Computed values

According to r2SCAN, Nb4InB6S2 (space group P-6m2) has a mean surface energy of the equilibrium shape of 0.66 J/m², a share of the equilibrium shape on its main form of face of 70 %, a flatness of the equilibrium shape of 4.9, an elongation of the equilibrium shape of 1, a sphericity of the equilibrium shape of 0.63 and a formation energy of a 5 nm particle of -0.735 eV per atom.
At the r2SCAN+rVV10 level, MoPo2 (space group P63/mmc) shows a volume of 27.9 Å³/atom.
At the r2SCAN level, Ir5Ge(100) (space group C2/m) (slab: large) shows an adsorption energy of H2O by r2SCAN of -0.52 eV, an adsorption energy of NH3 by r2SCAN of -1.15 eV and an adsorption energy of H2O less that of NH3 by r2SCAN of 0.63 eV.
At the r2SCAN level, Cu2Al3 (space group P-3m1) shows a spin polarisation of the current, negative for the minority spin of 0.00 %, a lowest plasma frequency of any direction of 5.79 eV, a highest plasma frequency of any direction of 6.42 eV, a resistivity times mean free path of 14.0 10⁻¹⁶ Ω m², a resistivity times mean free path, along the best axis of 13.3 10⁻¹⁶ Ω m² and a resistivity times mean free path, along the worst axis of 15.5 10⁻¹⁶ Ω m².